[a collision-limit estimate on PBE0-D3(BJ)] gas-phase reaction Fe(dmamp)2 → Fe(dmamp) + dmamp, dmamp: 1-dimethylamino-2-methyl-2-propoxo (remark: not checked against measurements; the functionals disagree widely; a ground state's spin is unsure): log10 of an upper bound on the high-pressure rate constant in s⁻¹ (200 °C) = -26.3, log10 of an upper bound on the high-pressure rate constant in s⁻¹ (300 °C) = -17.9, log10 of an upper bound on the high-pressure rate constant in s⁻¹ (400 °C) = -12.0
[RPBE//rev-vdW-DF2] Ru(chd)(CO)3 adsorbed on Al-terminated RuAl(100), chd: 1,3-cyclohexadiene (remark: the same calculation in rev-vdW-DF2 missed its lab check; an adsorbed state has a lower form, perhaps behind a barrier): adsorption energy (negative if bound) = 0.28 eV, formation energy (against Ru(s), CH4(g), H2O(g) and H2(g)) = 13.27 eV
[DFT (PBEsol)] O vacancy in a stack of monoclinic HfO2(001) sandwiched between Ti3AlC(001) electrodes, distance to the outermost electrode plane 2.0 Å, interface 2, neighbours: 1 Al, 2 Hf, sheet density 7.5×10¹³ cm⁻² (remark: one site in one model; not checked against measurements): formation energy at the electrode's Fermi level (against O2 molecules) = 5.60 eV, scavenging energy to move this site's O into the electrode (negative if favourable) (between the electrode's inner atoms) = 1.43 eV, scavenging energy to move this site's O into the electrode (negative if favourable) (in a vacancy of C that the electrode already has) = -0.07 eV, energy to move this site's O to the nearer interface (negative if favourable) = 0.24 eV
[r²SCAN+rVV10] a free-standing (100) film of 4 cation layers cut from polar orthorhombic (Pca21) ZrO2, polar axis c, bare (remark: not checked against measurements; it may have no barrier to the lower form; only metastable; the k-mesh can miss a band edge): electron affinity (from the bulk band edge, face with the higher vacuum level) = 3.67 eV, electron affinity (from the bulk band edge, face with the lower vacuum level) = 3.33 eV
[HSE06 at r²SCAN's lattice] diamond cubic silicon, substitutional N impurity, charge +1, Td symmetry, atom: the defect's N, with 4 Si as neighbours: single-atom (Einstein) wavenumber (stiffest axis, with all other atoms held, 64-site cell, one k-point) = 441 cm-1
[r²SCAN+rVV10] ferroelectric Pca2_1 ZrO2(001) film sandwiched between Ti(0001) electrodes under short-circuit conditions, 8 cation planes thick, hcp Ti strained to fit the film, abrupt single-domain model, polarization counted from cubic fluorite, at the interface that the polarization points toward (remark: not checked against measurements; the film became distorted at an interface; the film reconstructed here): areal density of contacts from the film's O to the electrode's Ti = 22.5 per nm², shortest length of contacts from the film's O to the electrode's Ti = 2.03 Å, mean length of contacts from the film's O to the electrode's Ti = 2.16 Å, areal density of contacts from the film's Zr to the electrode's Ti = 26.3 per nm², shortest length of contacts from the film's Zr to the electrode's Ti = 2.90 Å, mean length of contacts from the film's Zr to the electrode's Ti = 3.29 Å
[PBE0-D3(BJ)//ωB97X-D3(BJ)] electron-impact dissociative attachment of LuOCl gas forming LuCl and O⁻ (remark: not checked against measurements): thermochemical threshold energy at 0 K = 4.18 eV
[B3LYP-D4/C-PCM] 2nd intermediate of Ga-P scission in GaP wet etching (etchant HF, water solvent, cluster model Ga(OH)2(H2O)-PH2), 4 further explicit waters, etchant at 1 mol/L, a path on which the metal first binds the new group; at this point: with the bond whole and a new group other than water on the metal: Ga-P distance (bond to the leaving group) = 2.712 Å, Ga-F distance (new bond) = 1.842 Å, angle between the new bond and the bond to the leaving group = 83 degrees
[HSE06 hybrid DFT] trigonal yttrium oxyfluoride, Ti-on-Y substitution (remark: this method missed its lab check on levels): emission width at 300 K (hole capture at charge 0) = 0.83 eV
[harmonic transition-state theory on optB88-vdW//rev-vdW-DF2] reaction Ru(PhEt)(chd)* + O* → Ru(cyclo[CH2CHCHCHCHCH])(PhEt)* + OH* on Ru(10-15), PhEt: ethylbenzene, chd: 1,3-cyclohexadiene (remark: the same calculation in rev-vdW-DF2 missed its lab check on barriers; a bond is so stretched that an adsorbate may be little more than its pieces; the barrier may be far too high, as the path may not begin at the reactant's lowest pose): log10 of the forward rate constant in s⁻¹ (200 °C, per site at unit coverages) = -2.8, log10 of the forward rate constant in s⁻¹ (300 °C, per site at unit coverages) = -0.1, log10 of the forward rate constant in s⁻¹ (400 °C, per site at unit coverages) = 1.9
[r²SCAN+rVV10] rearranged variant of OH/a-SiO2 after 2.8 Cl-for-OH substitutions per nm², surface area of 1.45 nm² per cell (remark: a rebuilt layer, which a real surface needn't reach; one patch of a glass that a learned potential made): mean Bader charge before the modification (lifted surface Si bonded to 1 Cl of the added atoms) = 3.36 e, mean Bader charge after the modification (lifted surface Si bonded to 1 Cl of the added atoms) = 3.29 e, mean length of the intact back bonds to O before the modification (lifted surface Si bonded to 1 Cl of the added atoms) = 1.623 Å, mean length of the intact back bonds to O after the modification (lifted surface Si bonded to 1 Cl of the added atoms) = 1.620 Å
[rev-vdW-DF2//r²SCAN+rVV10] a-Al2O3 with a surface OH coverage of 7.2 per nm², Mo(CO)6 adsorbed on a full inhibitor layer of ethanol (bound by EtOH + OH* → C2H5O* + H2O; 5.4 per nm²), A = 1.11 nm² per cell (remark: not checked against measurements; one patch of a glass that a learned potential made; the slab has a lower form): molecular adsorption energy (negative if bound) = -0.48 eV
[optB88-vdW//rev-vdW-DF2] adsorbed HCOOH on Mo(321) (remark: the same calculation in rev-vdW-DF2 missed its lab check): adsorption energy (negative if bound) = -1.76 eV, formation energy (against H2O(g), CH4(g) and H2(g)) = 0.14 eV
[LAK on r²SCAN geometries] non-crystalline In-Zn oxide of metal composition In:Zn = 1:2, O atom (bonded to 1 In and 2 Zn; 3.82 Å from the defect) at interstitial H (charge +1; as a hydroxyl; nearest metals Zn at 2.4 Å, Zn at 2.6 Å, Zn at 2.6 Å, Zn at 2.6 Å and Zn at 2.7 Å) (remark: such values missed their lab check; a learned potential made the glass; the structure isn't a minimum in HSE06): quadrupole coupling C_Q of ¹⁷O = 2.73 MHz
[PBEsol ΔSCF on r²SCAN+rVV10 geometries] bare CoSi2(111), ending in a Si-Co-Si trilayer, C atom (bonded to H and 2 C; one of 2 alike) of intact adsorbed thiophene, coverage 0.91 per nm² (remark: not checked against measurements): core-level C 1s binding-energy shift (relative to C bonded to H and 2 C in gaseous thiophene, after adding the adsorbate-free surface's work function) = -0.99 eV
[transition-state theory on rev-vdW-DF2//r²SCAN+rVV10] W(110) (clean surface), tetrakis(dimethylamido)hafnium adsorbed on a full inhibitor layer of thiophene (bound by thiophene → C4H4S*; 2.7 per nm²), less one molecule per cell,, cell footprint 1.48 nm², gas pressure set to 10 Pa (remark: not checked against measurements; with estimated vibrations): log10 of the equilibrium fractional coverage by the intact molecule, ignoring reactions (250 °C) = -7.1